We ran MGGAC on Sr2HfZrF12 (C222) and found that its computed smallest direct gap is 7.483 eV.
We ran r2SCAN on Cu2Ba3O5 (Immm) and found that its formation energy is -2.06 eV per atom.
We ran r2SCAN on Ru2TaZrBa4O12 (R-3m) (+0.5% equibiaxial strain in (0001)) and found that its lattice constant a is 5.910 Å, its lattice constant c is 28.58 Å, its density is 7.006 g/cm³, its mean distance to the nearest neighbour is 2.177 Å, its shortest distance from Ta to its first shell of neighbours is 2.012 Å and its longest distance from Ta to its first shell of neighbours is 2.012 Å.
When GaW2C (P6_3/mmc) is calculated with SevenNet-0 (machine-learned potential) (remark: without LO-TO splitting), the highest zone-center phonon frequency is 613 cm⁻¹.
When Al4Co2Fe (I4/mmm) is calculated with MACE-MPA-0 (machine-learned potential), the lowest optical phonon at the zone centre (negative if imaginary) is 88.41 cm⁻¹.
We ran r2SCAN on Ga3In5P4As4 (R3m) and found that its formation energy is -0.38 eV per atom.
When C6H14P4O4Te2 (P-1) (+1.2% biaxial strain in the (001) plane) is calculated with DD-r²SCANH, the computed smallest direct gap is 1.820 eV.
We ran PBE0 on W2ZnY2Pb2O12 (R-3) (-0.5% equibiaxial strain in (0001)) and found that its computed band gap is 4.55 eV.